Calculated properties

r²SCAN predicts that a Ga atom (with a share of the trapped electrons; neighbours O at 1.87, 1.91 and 1.98 Å; nearest metal In at 2.70 Å; 1.52 Å from the defect) at an O vacancy (charge 0; the missing O was bonded to 1 In, 1 Ga and 1 Zn; nearest metals Ga at 1.5 Å, In at 1.9 Å, Zn at 3.0 Å, Zn at 3.4 Å and Zn at 3.7 Å) in reduced-density amorphous InGaZnO4 (ρ = 5.24 g cm⁻³) (remark: such values missed their lab check; a learned potential made the glass) has a quadrupole coupling C_Q of ⁷¹Ga of -26.5 MHz and a field-gradient asymmetry η of 0.55.